{"compound": "monoclinic HfO2", "space_group": "P21/c", "system": "interstitial O, net spin 0 μB at charge 0 and 1 μB at charge -1", "method": "HISS", "remark": "a lower electronic state was found; one charge is never the lowest (negative U); one vibration describes it poorly; the host also self-traps holes; such barriers missed their lab check, and real ones can be far lower", "classical capture barrier from the configuration-coordinate curves (hole capture at charge -1) [eV]": 0.00}